Computed values

We ran HSE on P2Ru2Y in I4/mmm (shear strain of +3.38% between the [100] and [001] directions) (remark: without LO-TO splitting) and found that its top optical phonon is 436 cm⁻¹. We ran HSEsol on Heusler Co2FeSi (-3.6% axial strain along [001] at fixed cross-section) (remark: without LO-TO splitting) and found that its top optical phonon is 369 cm⁻¹. We ran MACE-MPA-0 (machine-learned potential) on CdIn4P4Se in R3m (remark: without LO-TO splitting) and found that its top optical phonon is 319 cm⁻¹. When ordered Be2Zr0.5Ti0.5 in Immm ((001) biaxial strain, ε = +1%) is calculated with PET-MAD-S 1.6 (machine-learned potential) (remark: without LO-TO splitting), the top optical phonon is 607 cm⁻¹. We ran HSE on ordered RbGaSi0.5Ge0.5 in P-6m2 ((0001) biaxial strain, ε = +1%) (remark: without LO-TO splitting) and found that its top optical phonon is 345 cm⁻¹. When CuGa3Sc2 in P3m1 is calculated with HSE (remark: without LO-TO splitting), the top optical phonon is 271 cm⁻¹. When BaCdCu2P2 in P-3m1 (fixed BaMgCu2P2 cell) is calculated with r²SCAN (remark: without LO-TO splitting), the top optical phonon is 262 cm⁻¹. We ran GGA-PBEsol on Al2Cu4NbTi in Pmm2 (remark: without LO-TO splitting) and found that its top optical phonon is 373 cm⁻¹.